Calculated properties

orthorhombic Ba$_{2}$OS (Cmc2$_{1}$, no. 36) by r2SCAN+rVV10 -> hole effective mass along c 1.9 m0, m$_{h}$* (∥ a) 5.8 m0, hole effective mass along the b axis 26 m0
monoclinic Tl$_{3}$Ac$_{2}$BiS$_{6}$ (C2/m, no. 12) by r2SCAN+rVV10 -> hole effective mass at 2° from the c axis 0.54 m0, hole eff. mass (2° from bc-plane normal) 0.65 m0, hole effective mass along the b axis 0.75 m0